Calculated properties

crystal  functional  remark  intrinsic activation energy of the surface step, from the adsorbed reactant [eV]
the reaction MoH2Cp2* → MoHCp2* + H* on Si-terminated Mo3Si(110)  RPBE//rev-vdW-DF2  the reactant is unbound in this method, so this means little  0.25